Computed values

Calculations on the gas-phase dissociative electron attachment e⁻ + SnCl2(OH) → SnCl2 + OH⁻ with r²SCAN-D4//ωB97X-D3(BJ) (remark: not checked against measurements) yield an E_th (thermochemical, 0 K) of 0.33 eV.